DFT results

At the transition-state theory on rev-vdW-DF2//r²SCAN+rVV10 level, the reaction Cu(hfac)2 → Cu(hfac)* + hfac* (Cu(hfac)2 = bis(hexafluoroacetylacetonato)copper) at a full inhibitor layer of (dimethylamino)trimethylsilane (bound by SiMe3(NMe2) → SiC5H14N* + ½ H2; 1.9 per nm²), less one molecule per cell, on bare Ru(0001) (1.57 nm² cell, gas at 10 Pa) (remark: not checked against measurements; from a constrained structure, not a true saddle; with estimated vibrations) shows a log10 of the net rate per site in s⁻¹, ignoring competing reactions (150 °C) of 4.1, a log10 of the net rate per site in s⁻¹, ignoring competing reactions (250 °C) of 4.0 and a log10 of the net rate per site in s⁻¹, ignoring competing reactions (350 °C) of 4.0.

At the transition-state theory on optB88-vdW//r²SCAN+rVV10 level, the reaction HfCp(NMe2)3 → C11H22HfN3* + H* (by C-H scission; HfCp(NMe2)3 = (cyclopentadienyl)tris(dimethylamido)hafnium) at a full inhibitor layer of octylphosphonic acid (bound by OctPO3H2 → PC8H18O3* + ½ H2; 5.4 per nm²), less one molecule per cell, on bare Cu(111) (1.48 nm² cell, gas at 10 Pa) (remark: not checked against measurements; a surface atom is drawn up, over an unknown barrier; from a constrained structure, not a true saddle; its electronic state is in doubt; the reference layer relaxed to a lower form; with estimated vibrations) shows a log10 of the rate constant of the reaction from the adsorbed state in s⁻¹ (250 °C) of -30.3.

At the transition-state theory on r²SCAN+rVV10 level, the reaction Mo(CO)6 → Mo(CO)5* + CO* at a full inhibitor layer of (dimethylamino)dimethyl(octyl)silane (bound by SiMe2(nOct)(NMe2) → SiC12H28N* + ½ H2; 1.1 per nm²) on bare TiN(100) (1.78 nm² cell, gas at 10 Pa) (remark: not checked against measurements; from a constrained structure, not a true saddle; with estimated vibrations) shows a Arrhenius activation energy of the reaction from the adsorbed state (250 °C) of 0.33 eV, a log10 of the prefactor of the reaction from the adsorbed state in s⁻¹ (250 °C) of 13.1, a log10 of the rate constant of the reaction from the adsorbed state in s⁻¹ (250 °C) of 9.9 and a log10 of the forward rate per site in s⁻¹, ignoring the reverse reaction (250 °C) of 4.2.

At the transition-state theory on rev-vdW-DF2//r²SCAN+rVV10 level, the reaction WCl5 → WCl4* + Cl* at a full inhibitor layer of butanethiol (bound by BuSH → C4H9S* + ½ H2; 6.1 per nm²) on bare W(110) surface (1.48 nm² supercell, gas pressure 10 Pa) (remark: not checked against measurements; from a constrained structure, not a true saddle; the adsorbed precursor is ionized, so this holds only at about one per cell; the inhibitors move aside, over an unknown barrier; the top may be a constrained point on the way into the layer; with estimated vibrations) shows a log10 of the rate constant of the reaction from the adsorbed state in s⁻¹ (400 °C) of -14.6.

According to transition-state theory on rev-vdW-DF2//r²SCAN+rVV10, the reaction O-[C3H9Si]* + HfCl4 → O-HfCl3* + [C3H9Si]Cl at a full inhibitor layer of (dimethylamino)trimethylsilane (bound by SiMe3(NMe2) + H* → SiC3H9* + C2H7N; 3.4 per nm²) on Si(100)-(2×1) surface with one OH and one H per dimer and all OH groups aligned on one side of the row (1.18 nm² supercell, gas pressure 10 Pa) (remark: not checked against measurements; from a constrained structure, not a true saddle; with estimated vibrations) has a Arrhenius activation energy of the reaction from the adsorbed state (250 °C) of 3.38 eV, a log10 of the rate constant of the reaction from the adsorbed state in s⁻¹ (250 °C) of -21.2 and a log10 of the reaction probability per collision (250 °C) of -36.0.

According to rev-vdW-DF2//r²SCAN+rVV10, the reaction Ru(cymene)(chd·H)* + H2 → RuH(cymene)* + chd·H2 on amorphous SiO2 with 4.1 OH per nm², carrying the product of O-H* + Ru(cymene)(chd) → O-Ru(cymene)(chd·H)* (1.45 nm² cell) (remark: not checked against measurements; a structure isn't fully relaxed; one patch of a glass that a learned potential made; the precursor's own reaction is doubtful; the slab has a lower form) has a reaction energy (from the separated reactants to the adsorbed products) of 0.94 eV, a reaction energy (from the separated reactants to the separated products) of 1.06 eV and a desorption energy of the gaseous product of 0.12 eV.

According to transition-state theory on rev-vdW-DF2//r²SCAN+rVV10, HfCl4 adsorbed on a full inhibitor layer of benzoic acid (bound by PhCOOH + OH* → C7H5O2* + H2O; 5.0 per nm²) on amorphous HfO2 surface with an OH density of 6.7 nm⁻² (1.19 nm² supercell, gas pressure 10 Pa) (remark: not checked against measurements; one patch of a glass that a learned potential made; with estimated vibrations) has a log10 of the equilibrium fractional coverage by the intact molecule, ignoring reactions (250 °C) of -9.8.

At the transition-state theory on HSE06-D3(BJ)//r²SCAN+rVV10 level, the reaction [C2H5O]* + MoCl5 → Cl* + [C2H5O]MoCl4 at a full inhibitor layer of ethanol (bound by EtOH + OH* → C2H5O* + H2O; 4.5 per nm²), less one molecule per cell, on hydroxylated monoclinic ZrO2(-111), with 4.5 bridging OH per nm² (1.33 nm² cell, gas at 10 Pa) (remark: not checked against measurements; in the adsorbed product the ligand only bridges to the surface; with estimated vibrations) shows a Arrhenius activation energy of desorption of the gaseous product (400 °C) of 1.44 eV and a log10 of the rate constant of desorption of the gaseous product in s⁻¹ (400 °C) of 8.5.

At the transition-state theory on rev-vdW-DF2//r²SCAN+rVV10 level, the reaction [C7H5O2]* + Hf(NMe2)4 → NMe2* + [C7H5O2]Hf(NMe2)3 (Hf(NMe2)4 = tetrakis(dimethylamido)hafnium) at a full inhibitor layer of benzoic acid (bound by PhCOOH + NH2* → C7H5O2* + NH3; 4.3 per nm²), less one molecule per cell, on amorphous Si3N4 with 4.3×10¹⁴ cm⁻² NH2 and 4.3×10¹⁴ cm⁻² NH (1.16 nm² supercell, gas pressure 10 Pa) (remark: not checked against measurements; from a constrained structure, not a true saddle; its edge-sharing tetrahedra may be unusually reactive; one patch of a glass that a learned potential made; the final products' energy is unknown; the slab has a lower form; with estimated vibrations) shows a log10 of the net rate per site in s⁻¹, ignoring competing reactions (150 °C) of -54.3, a log10 of the net rate per site in s⁻¹, ignoring competing reactions (250 °C) of -45.2 and a log10 of the net rate per site in s⁻¹, ignoring competing reactions (350 °C) of -39.0.